Calculated properties

With r2SCAN, we obtain for ordered inverse spinel zinc orthotitanate(001) surface (terminated by a half-occupied layer of Zn, with O beneath) an energy of occupied surface states above the valence band maximum of 0.25 eV and a mean of the two principal surface stresses (tension positive) of 0.7 N/m.
Calculations on the (11-2) surface of Ca2CoTeO6 in P21/c (ending in 0.5 O (out of 2 O) over half a plane of CoTe, 1.5 O (out of 2 O) and O) with r2SCAN+U yield an energy of occupied surface states above the valence band maximum of 0.45 eV, an offset of the empty surface band minimum below the bulk CBM of 1.34 eV and a mean of the two principal surface stresses (tension positive) of 0.9 N/m.
With r2SCAN, we obtain for pseudowollastonite-type strontium germanate(10$\bar{1}$) surface in C2/c (O-terminated, with Sr beneath) an energy of occupied surface states above the valence band maximum of 0.64 eV and a mean of the two principal surface stresses (tension positive) of 0.1 N/m.
With r2SCAN, we obtain for LaCrOS$_{2}$(100) surface in Pnma (S-terminated, with Cr beneath) an energy of occupied surface states above the valence band maximum of 0.14 eV, an offset of the empty surface band minimum below the bulk CBM of 0.22 eV and a mean of the two principal surface stresses (tension positive) of 1.8 N/m.
Calculations on the (001) surface of Y2Si2O7 in P21/m (ending in half a plane of Y over O and 2 O) with r2SCAN yield an energy of occupied surface states above the valence band maximum of 0.28 eV, an offset of the empty surface band minimum below the bulk CBM of 1.07 eV and a mean of the two principal surface stresses (tension positive) of -0.4 N/m.
With r2SCAN, we obtain for the (101) surface of AgMg2GaS4 in I-42m (ending in half a plane of Ag over S) an energy of occupied surface states above the valence band maximum of 0.35 eV and a mean of the two principal surface stresses (tension positive) of -0.2 N/m.
Calculations on γ-lithium thiophosphate(100) surface (Li-terminated, with S beneath) with r2SCAN yield an energy of occupied surface states above the valence band maximum of 0.29 eV and a mean of the two principal surface stresses (tension positive) of 0.3 N/m.
Calculations on Y$_{4}$Zr$_{3}$O$_{12}$(112) surface in P$\bar{1}$ (O-terminated, with O and 4 O beneath) with r2SCAN yield an energy of occupied surface states above the valence band maximum of 0.31 eV and a mean of the two principal surface stresses (tension positive) of 2.9 N/m.
With r2SCAN, we obtain for the (010) surface of BaCaSn2O6 in Pmn21 (ending in 2 O over BaSn2O) an energy of occupied surface states above the valence band maximum of 0.36 eV, an offset of the empty surface band minimum below the bulk CBM of 0.18 eV and a mean of the two principal surface stresses (tension positive) of 1.4 N/m.
Calculations on a (111) slab of yttrium scandate (YScO$_{3}$) in Ibca (O-terminated, with 2 O beneath) with r2SCAN yield an energy of occupied surface states above the valence band maximum of 0.39 eV, an offset of the empty surface band minimum below the bulk CBM of 0.28 eV and a mean of the two principal surface stresses (tension positive) of 0.9 N/m.
Calculations on the (102) surface of chalcopyrite AgInS2 in I-42d (ending in AgInS2 over AgInS2) with r2SCAN yield an energy of occupied surface states above the valence band maximum of 0.18 eV and a mean of the two principal surface stresses (tension positive) of 0.2 N/m.
With r2SCAN, we obtain for BaSi$_{2}$O$_{4}$(OH)$_{2}$·2H$_{2}$O(010) surface in P2$_{1}$/c (terminated by H (out of OH), with O, H, O (out of OH) and H beneath) an energy of occupied surface states above the valence band maximum of 0.17 eV, an offset of the empty surface band minimum below the bulk CBM of 0.17 eV and a mean of the two principal surface stresses (tension positive) of 0.6 N/m.
With r2SCAN, we obtain for ordered Hf$_{0.875}$Ti$_{0.125}$O$_{2}$(111) surface in P$\bar{1}$ (terminated by 4 O, with 4 O and 4 O beneath) an energy of occupied surface states above the valence band maximum of 0.35 eV, an offset of the empty surface band minimum below the bulk CBM of 0.11 eV and a mean of the two principal surface stresses (tension positive) of 3.3 N/m.
Calculations on the (10-11) surface of SrNi2F6 in P-31m (ending in F over F and Ni) with r2SCAN+U yield an energy of occupied surface states above the valence band maximum of 0.36 eV, an offset of the empty surface band minimum below the bulk CBM of 0.42 eV and a mean of the two principal surface stresses (tension positive) of 0.7 N/m.
With r2SCAN, we obtain for K$_{3}$Nb$_{3}$O$_{6}$(BO$_{3}$)$_{2}$(10$\bar{1}$0) surface in P$\bar{6}$2m (terminated by a half-occupied layer of O, with K beneath) an energy of occupied surface states above the valence band maximum of 1.39 eV and a mean of the two principal surface stresses (tension positive) of 2.4 N/m.
With r2SCAN, we obtain for the (010) surface of Cd2P2O7 in P-1 (ending in half a plane of O over O) an energy of occupied surface states above the valence band maximum of 0.32 eV and a mean of the two principal surface stresses (tension positive) of 1.2 N/m.